HSE gives monoclinic KRbPdO2 in C2/m, #12 a theoretical band gap of 3.24 eV.